DFT results

Compound; Case; Theory; Remark; Result
amorphous Si3N4 with 4.3 F and 4.3 NH per nm²; "band of the Si-F stretch of F bonded to Si (the higher in wavenumber of 2 such; one mode per cell), 1.2 nm² supercell"; GGA-PBEsol; one small patch, and a learned potential made the glass; mean length of the bonds involved in the stretch 1.596 angstrom
alpha-cristobalite SiO2 (101) surface carrying 4.9 × 10¹⁴ single silanols/cm²; "band of the C-H stretch of CH bonded to two C and Ru (mixed with the antisymmetric C-H stretch of CH3 bonded to C; one mode per cell) at the reacting site after the step O-H* + Ru(EtCp)(dmpd) → O-Ru(dmpd)* + EtCpH (dmpd = 2,4-dimethylpentadienyl), 1.6 nm² supercell"; GGA-PBEsol; the product may have lower forms; mean length of the bonds involved in the stretch 1.100 angstrom
clean α-Al2O3(0001) surface; band of the Al-O stretch of O bonded to Al and Hf (one mode per cell) at the reacting site after the step HfCl3* → HfCl2* + Cl* (earlier: HfCl4 dissociates at its bond to Cl), 1.4 nm² supercell; GGA-PBEsol; "other bonds also changed, which the equation doesn't show; the product may have lower forms"; mean length of the bonds involved in the stretch 1.757 angstrom
hydroxylated monoclinic HfO2(-111) with terminal and bridging OH densities of 2.3 and 2.3 nm⁻² respectively; band of the O-H stretch of hydrogen-bonded OH bonded to two Hf (2 modes per cell) at the reacting site before the step O-H* + Si(nPr)Cl3 → O-Si(nPr)Cl2* + HCl, 1.3 nm² supercell; rev-vdW-DF2; -; mean length of the bonds involved in the stretch 1.012 angstrom
Si (001) (2×1 phase, H-capped elsewhere); "band of the antisymmetric Si-C stretch of C bonded to four Si (mixed with the Si-Cl stretch of Cl bonded to Si; the lower in wavenumber of 2 such; one mode per cell) at the reacting site after the step SiH2Cl2(g) → SiH2Cl* + Cl* (at the two atoms of one dimer (bare Si and bare C)), 2.4 nm² supercell"; r²SCAN+rVV10; the product may have lower forms; "mean length of the bonds involved in the stretch 1.989 angstrom; Cartesian IFC between the bonded atoms in the bond direction 5.8 eV/Å²; relative contribution of the named vibration to the band 57 %"
amorphous InGaZnO4 with 6.9 OH/nm²; "band of the W-F stretch of F bonded to W (mixed with the bend of OH bonded to two Zn; the lower in wavenumber of 2 such; one mode per cell) at the reacting site before the step O-H* + O-WF5* → (O)2WF4* + HF (earlier: WF6 binds at O-H and loses F as HF), 1.2 nm² supercell"; r²SCAN+rVV10; one small patch, and a learned potential made the glass; "mean length of the bonds involved in the stretch 1.912 angstrom; Cartesian IFC between the bonded atoms in the bond direction 17.3 eV/Å²; relative contribution of the named vibration to the band 52 %"
GaN(10-10), with one F on each top Ga and one H on each top N; band of the antisymmetric Ga-N stretch of NH bonded to three Ga (11 modes per cell), 1.0 nm² supercell; rev-vdW-DF2; -; mean length of the bonds involved in the stretch 1.947 angstrom
AlN(10-10) surface with each top-layer Al capped by one OH and each top-layer N by one H; "band of the antisymmetric C-H stretch of CH3 bonded to N (the lower in wavenumber of 2 such; 5 modes per cell) at the reacting site after the step O-H* + Hf(NMe2)4 → O-Hf(NMe2)3* + HNMe2, 0.9 nm² supercell"; rev-vdW-DF2; the product may have lower forms; mean length of the bonds involved in the stretch 1.112 angstrom
uncovered (0001) face of ruthenium; band of the O-C stretch of CH3 bonded to O (one mode per cell) at the reacting site before the step OMe* → O* + CH3* (earlier: OMe is adsorbed alone), 1.0 nm² supercell; rev-vdW-DF2; -; mean length of the bonds involved in the stretch 1.439 angstrom
clean (2 × 1) Ge(001) surface; band of the Ge-H stretch of GeH bonded to three Ge (one mode per cell) at the reacting site after the step SiH3CH3(g) → SiH2CH3* + H* (at the two atoms of one dimer (bare Ge and bare Ge)), 2.6 nm² supercell; r²SCAN+rVV10; the product may have lower forms; "mean length of the bonds involved in the stretch 1.545 angstrom; Cartesian IFC between the bonded atoms in the bond direction 14.7 eV/Å²"
uncovered (111) face of rhodium; band of the Ni-C stretch of C bonded to Ni and O (one mode per cell) at the reacting site after the step Ni(CO)4 → Ni(CO)3* + CO*, 1.0 nm² supercell; rev-vdW-DF2; the product may have lower forms; mean length of the bonds involved in the stretch 1.784 angstrom
uncovered (111) face of iridium; band of the C-C stretch of CH3 bonded to C (2 modes per cell) at the reacting site after the step ZnEt* → Zn* + Et* (earlier: ZnEt2 dissociates at its bond to Et), 1.0 nm² supercell; rev-vdW-DF2; the product may have lower forms; mean length of the bonds involved in the stretch 1.518 angstrom